Calculated properties

| Formula | Symmetry | System | Theory | Remark | Formation enthalpy [eV] |
|---|---|---|---|---|---|
| Y6SnP2S3 | P-1 | neutral S_P, 36-atom cell, from the pure elements | HSE06 | doubtful: it includes the strain energy of another functional's geometry | -0.54 |
| VPt14Zn | P4/mmm | neutral Va_Pt (site 1 of 5), 32-atom cell, from the pure elements | r2SCAN+D3(BJ)-ATM | - | 0.63 |
| TlSbSe2 | P1 | neutral Va_Se (site 3 of 4), 32-atom cell, from the pure elements | HSE06 | doubtful: it includes the strain energy of another functional's geometry | 1.31 |
| HfSn2SiO8 | I-4m2 | neutral Si vacancy, 48-atom cell, from the pure elements | r2SCAN-L | doubtful: it includes the strain energy of another functional's geometry | 12.67 |
| WTi8CrC10 | C2/m | neutral Va_Ti (site 2 of 4), 40-atom cell, from the pure elements | r2SCAN | - | 9.12 |
| Ca3LaZn8 | P3 | neutral Ca vacancy (next to 3 Ca, 1 La and 12 Zn), 36-atom cell, from the pure elements | PET-MAD-S 1.6 (machine-learned potential) | - | 1.36 |
| HfZr3S4Se4 | P1 | neutral Va_Zr (site 3 of 3), 24-atom cell, from the pure elements | r2SCAN+D3(BJ) | - | 7.29 |
| ordered Ge0.9375Si0.0625 | Cm | neutral Va_Si, 64-atom cell, Ge-rich | MACE-MPA-0 (machine-learned potential) | - | 1.95 |
| Fe2CoGa | P4/mmm | neutral Va_Fe, 32-atom cell, from the pure elements | r2SCAN | - | 1.62 |
| CaAg2Cu9 | C2/m | neutral Va_Cu (site 2 of 3), 36-atom cell, from the pure elements | PET-MAD-S 1.6 (machine-learned potential) | - | 0.72 |
| CaTi4O8 | R-3m | neutral Va_Ti (site 1 of 2), 26-atom cell, from the pure elements | PBEsol | - | 7.37 |
| TaFe4Zn | F-43m | neutral Ta vacancy, 24-atom cell, from the pure elements | HSE06 | doubtful: it includes the strain energy of another functional's geometry | 2.27 |
| SrAuZn11 | P-1 | neutral Va_Zn (next to 10 Zn), 26-atom cell, from the pure elements | PET-OMat-S (machine-learned potential) | - | 0.46 |
| ordered Sn0.4375Ge0.5625 | P3m1 | neutral Va_Ge (site 3 of 9), 48-atom cell, Ge-rich | LDA | doubtful: it includes the strain energy of another functional's geometry | 1.86 |
| MgIn12Sn3 | P4/mmm | neutral Va_In (site 1 of 5), 32-atom cell, from the pure elements | r2SCAN+rVV10 | doubtful: it includes the strain energy of another functional's geometry | 0.53 |
| TiSiO4 | P63mc | neutral Ti vacancy, 36-atom cell, from the pure elements | PBEsol | - | 17.51 |
| TiTaNbCo9 | Amm2 | neutral Va_Co (next to 8 Co, 2 Nb and 2 Ti), 24-atom cell, from the pure elements | MACE-MPA-0 (machine-learned potential) | doubtful: the cells may differ in a second way, such as a distortion that only some of them made, so their differences needn't come from the stated change | 1.86 |
| Ba2LaZrO6 | C2/m | neutral Zr-on-Ba antisite, 30-atom cell, from the pure elements | r2SCAN | - | -5.40 |
| SrCaPb2Te4 | P2/m | neutral Pb interstitial, 32-atom cell, from the pure elements | HSE06 | doubtful: it includes the strain energy of another functional's geometry | 2.42 |
| Cd4ZnSeTe4 | Cm | neutral Va_Cd (site 3 of 4), 30-atom cell, from the pure elements | r2SCAN+rVV10 | - | 2.79 |
| CsNaTlBi | R3m | neutral Tl_i, 32-atom cell, from the pure elements | MS0 | doubtful: it includes the strain energy of another functional's geometry | 0.70 |
| Ta3Pt | Pm-3n | neutral O interstitial, 32-atom cell, Ta-rich | r2SCAN+D3(BJ)-ATM | doubtful: it includes the strain energy of another functional's geometry | -2.56 |
| ordered Sn0.375Ge0.25Si0.375 | Pmm2 | neutral Ge_Sn (site 2 of 3), 32-atom cell, from the pure elements | SevenNet-0 (machine-learned potential) | - | -0.17 |
| Hf3TaSe8 | P-3m1 | neutral Ta_Hf (site 1 of 2), 36-atom cell, from the pure elements | r2SCAN+rVV10 | doubtful: it includes the strain energy of another functional's geometry | 2.23 |